{"formula": "trigonal In4Te2SeS", "sg": "P3m1, no. 156", "case": "-3% biaxial strain in the (0001) plane", "xc": "PBE+D3(BJ)", "lowest optical phonon frequency at Γ (imaginary shown as negative) [1/cm]": 17.18}
{"formula": "zinc-blende InSb", "sg": "F-43m", "case": "+1% uniaxial strain along [111]", "xc": "PET-MAD-S 1.6 (machine-learned potential)", "lowest optical phonon frequency at Γ (imaginary shown as negative) [1/cm]": 172.6}
{"formula": "hexagonal BaCaZn2Ge2", "sg": "P-6m2, no. 187", "xc": "PBE", "lowest optical phonon frequency at Γ (imaginary shown as negative) [1/cm]": 61.13}
{"formula": "rhombohedral K2SrC2O6", "sg": "R-3m, no. 166", "xc": "MACE-MPA-0 (machine-learned potential)", "lowest optical phonon frequency at Γ (imaginary shown as negative) [1/cm]": 64.00}